{"formula": "Ta2NbN5", "sg": "Cmc21", "xc": "MACE-MPA-0 (machine-learned potential)", "formation energy [eV/atom]": -1.0}
{"formula": "GeSSe", "sg": "No. 156", "xc": "RPBE+D3", "formation energy [eV/atom]": -0.2}
{"formula": "Ti2Se2STe", "sg": "P3m1", "xc": "DFT (LDA)", "formation energy [eV/atom]": -1.0}
{"formula": "ZrSiN2O", "sg": "Cc", "xc": "MACE-MPA-0 (machine-learned potential)", "formation energy [eV/atom]": -1.8}